First-principles data

defect chalcopyrite In2HgTe4
functional: r2SCAN+rVV10
maximum directional lattice thermal conductivity at room temperature from the Boltzmann transport equation with r2SCAN: 1.54 W/m-K

ordered GaSb0.125As0.875 [F-43m]
functional: r2SCAN with independent particles and G0W0's gap, where absorption reaches 1 per μm
E(α = 1 μm⁻¹): 1.03 eV

PtSi3P2 [P1]
functional: Boltzmann equation in r2SCAN
proportion of κL due to wave-like phonon tunnelling at room temperature (Boltzmann equation, r2SCAN): 0.20 %
lattice thermal conductivity anisotropy ratio κ_max/κ_min at room temperature (BTE, r2SCAN): 1.19
lattice contribution to the thermal conductivity along the least conducting axis at room temperature, calculated by solving the BTE with the r²SCAN functional: 25.43 W/m-K
r2SCAN BTE mode-averaged phonon linewidth normalized by frequency at room temperature: 0.34 %
average κL at room temperature (BTE, r2SCAN): 28.26 W/m-K
average lattice thermal conductivity at room temperature for a grain size of 20 nm (r2SCAN): 3.29 W/m-K

AlZn2CuS4 [I-42m], temperature: 300, carriers: electrons, doping: 19
functional: r²SCAN
electron drift mobility along the second-best axis at room temperature from AMSET: 301 cm2/V·s
Fröhlich scattering fraction for electrons in the impurity-free crystal at room temperature: 92 %
1/τ_POP (electrons, pure crystal, 300 K): 23.1 per ps
AMSET-calculated mobility at room temperature for an electron concentration of 10¹⁹ cm⁻³: 196 cm2/V·s
AMSET n-type conductivity at room temperature for n = 10¹⁹ cm⁻³: 315 S/cm
maximum n-type power factor along the best axis at room temperature (AMSET): 5.7 μW/(cm K²)

LiNbO3-type zinc tin trioxide [R3c]
functional: the Wannier-Mott model (on r2SCAN's masses and permittivity)
remark: by the Wannier-Mott model
calculated binding energy of the exciton associated with the optical gap: 0.15 eV

O'3-sodium nickel dioxide, temperature: 300, grain: 1
functional: Boltzmann equation in r2SCAN+U
remark: without scattering by spins
r2SCAN+U BTE lattice thermal conductivity κ_lat at room temperature, averaged over x, y and z: 17.29 W/m-K
smallest principal value of the lattice thermal conductivity tensor at room temperature from the Boltzmann transport equation with r²SCAN+U: 8.35 W/m-K
κL,max/κL,min at room temperature from the r²SCAN+U phonon BTE: 3.62
average lattice thermal conductivity at room temperature for a grain size of 1 nm (BTE, r2SCAN+U): 1.68 W/m-K

BST 50/50 [P4/mmm]
functional: r2SCANh
magnetization M: 0.00 μ_B/atom

Zn2Ni4Y3 [Amm2]
functional: r2SCAN+rVV10
volume: 16.9 Å³/atom